DFT results

DFT-LDA run on Cd3Zn3SeTe5 (P3m1, No. 156) finished: electron effective mass = 0.07 m₀
HSE06 hybrid DFT run on Cs2SnClBr5 (I4mm, No. 107) finished: electron effective mass = 0.48 m₀
SCC-DFTB+LJ (tight binding) run on C18H12N4 (P-1, No. 2) (remark: doubtful) finished: electron effective mass = 4.89 m₀
r2SCAN+D3(BJ) run on Sb2Si3S9 (P6_3/m, No. 176), -2% biaxial strain in the (0001) plane finished: electron effective mass = 0.69 m₀